Within PBE, HfTiGeSi$_3$ (C2, monoclinic) (-1.2% (001) biaxial strain) is found to have a lattice parameter a of 4.929 Å, a unit cell dimension b of 8.453 Å, a c-axis lattice parameter of 5.071 Å, a mass density of 6.889 g/cm³, an average nearest-neighbor distance ⟨d$_{NN}$⟩ of 2.619 Å and a minimum distance from Ge to its nearest neighbors of 2.610 Å.